We ran DFT-PBEsol on the PtNi3Cu2Al4 (11-20) surface [P3m1, trigonal] (6.0 Å thick layer) and found that its density of states within about 0.2 eV of the Fermi level is 0.542 states/eV per atom.
When MgSc3Ni2 [P4/mmm, tetragonal] is calculated with DFT (LDA) (remark: doubtful: it includes the strain energy of another functional's geometry), the formation energy is -0.4 eV/atom.
We ran DFT-r2SCAN on the neutral V_{Ag} defect (12-fold site) in SrAg9Zn3 [P-1, triclinic] (pure-element reservoirs, 26-atom supercell) and found that its formation energy is 0.8 eV.
We ran DFT-PBEsol on Na3Ba3As2Bi [P-62m, hexagonal] and found that its elastic Debye temperature is 218.6 K.
When the Te_{S} defect in berndtite (SnS2) [P-3m1, trigonal] (1 in every 18 substituted) is calculated with rev-vdW-DF2, the substitution energy is 0.9 eV.
When the neutral V_{Ba} defect in Ba6AgN [R-3, rhombohedral] (pure-element reservoirs, 32-atom supercell) is calculated with DFT-PBEsol, the formation energy is 0.8 eV.
We ran MACE-MPA-0 (machine-learned potential) on the neutral H_{i} defect in Mn3Pt5 [P2/m, monoclinic] (in the manganese-rich limit, using a cell of 32 atoms) and found that its formation energy is 0.3 eV.
We ran rMS-RPBEl on the neutral Sn_{i} defect in MgZr6Sn [P-6m2, hexagonal] (24 atoms/cell) and found that its density of states within about 0.4 eV of the Fermi level is 1.012 states/eV per atom.
When BaAg2SnS3Te [P1, triclinic] is calculated with DFT-PBEsol, the lattice constant a is 6.379 Å, the lattice constant b is 6.386 Å, the lattice constant c is 6.695 Å, the density is 5.482 g/cm³, the mean distance to the nearest neighbour is 2.554 Å and the mean distance from S to its 2 nearest neighbours is 2.445 Å.
When the WMo2Ge4Si2 (110) surface [Fmm2, orthorhombic] (8.0 Å thick layer) is calculated with DFT-HSE06, the work function is 4.8 eV.
We ran r2SCAN+rVV10+SOC on Pt2S3 [R-3m, rhombohedral] and found that its density of states within about 0.4 eV of the Fermi level is 0.244 states/eV per atom.
We ran vdW-DF-cx on the orthorhombic NiGe (010) surface [Pnma, orthorhombic] (5.1 Å thick layer) (remark: doubtful: it includes the strain energy of another functional's geometry) and found that its surface energy is 1.9 J/m2.
We ran mBEEF on CsRbSr2Cl6 [Cmmm, orthorhombic] and found that its mean electron effective mass is 0.48 m_e.
We ran DFT-HSE06 on In substituting for Y in YB4 [P4/mbm] (1 in 8) and found that its density of states within about 0.4 eV of the Fermi level is 0.106 states/eV per atom.
When the neutral V_{P} defect (site 2 of 4) in GaAl5P6 [R3, rhombohedral] (48 atoms/cell) is calculated with WC, the net spin moment of the cell is 1 μB and the largest spin moment on one atom is 0.128 μB.
When GaAl4As4Sb [C2, monoclinic] is calculated with PET-OMAD-S (machine-learned potential), the volume is 24 Å³/atom.
When the Hg3Zn2Te5 (100) surface [Imm2, orthorhombic] (8.9 Å thick layer) is calculated with HSE12s, the ionization energy is 5.6 eV.
We ran DFT-PBEsol on Ga2AlBAs4 [Cm, monoclinic] (remark: without LO-TO splitting) and found that its highest zone-center phonon frequency is 600 cm-1.
We ran HSE06+D3(BJ) on the neutral V_{Hf} defect in HfSnTe4 [Cmc2_1, orthorhombic] (36 atoms/cell) and found that its calculated widest gap near the Fermi level is 0.203 eV and its calculated gap between filled and empty levels is 0.000 eV.
We ran DFT-r2SCAN on the Cu_{Ru} defect in Nb4VRu [P4/mmm, tetragonal] (1 in every 4 substituted) and found that its lattice constant a is 3.208 Å, its lattice constant c is 9.607 Å, its mean distance from the doped site to its 8 nearest neighbours is 2.766 Å and its change in volume per atom is 0.011 %.
We ran DFT-HSE06 on the neutral Ag_{Cu} defect in Ag4Cu [I4/mmm, tetragonal] (25 atoms/cell) and found that its density of states within about 0.4 eV of the Fermi level is 0.222 states/eV per atom.
We ran DFT-r2SCAN on the (0001) surface of Ag3Zn3In [P63/m] (9.3 Å film) and found that its work function is 4.5 eV.
We ran optB88-vdW on the Hf_{Ba} defect in K2NiF4-type Ba2ZrO4 (1 in every 10 substituted) (remark: doubtful: the moment doesn't fit the electron count, so bands are partly filled on this k-mesh) and found that its net spin moment of the cell is 0.978 μB and its largest spin moment on one atom is 0.121 μB.
When TiBr2I [Ama2, orthorhombic] is calculated with DFT (LDA) (remark: doubtful: it includes the strain energy of another functional's geometry), the formation energy is -1.5 eV/atom.
When the neutral V_{Pd} defect (13-fold site) in Pd2Sn [P-62m, hexagonal] (27 atoms/cell) is calculated with DFT-r2SCAN, the density of states within about 0.4 eV of the Fermi level is 0.294 states/eV per atom.
When Co6NiPd [Pmm2, orthorhombic] is calculated with DFT-PBEsol, the density is 9.798 g/cm³, the mean distance to the nearest neighbour is 2.434 Å, the mean distance from Ni to its 12 nearest neighbours is 2.519 Å and the mean distance from Pd to its 12 nearest neighbours is 2.533 Å.
When the Al2PAs (11-20) surface [R-3m, rhombohedral] (7.2 Å thick layer) is calculated with DFT-HSE06 (remark: doubtful: it includes the strain energy of another functional's geometry), the surface energy is 0.6 J/m2.
We ran DFT (LDA) on the Nb2W2Mo (010) surface [Fmm2, orthorhombic] (4.5 Å thick layer) and found that its work function is 4.4 eV.
We ran DFT (LDA) on the In6Ga2Bi (010) surface [C2/m, monoclinic] (9.4 Å thick layer) (remark: doubtful: it includes the strain energy of another functional's geometry) and found that its surface energy is 0.5 J/m2.
When MgHfCuZn [F-43m] is calculated with DFT-r2SCAN, the volume is 16 Å³/atom.
We ran HSE12s on IrRuRh3Pt2 [Cm, monoclinic] and found that its volume is 14 Å³/atom.
We ran HISS on the La2TaN3O (100) surface [Immm, orthorhombic] (4.0 Å thick layer) and found that its calculated smallest direct gap is 2.590 eV.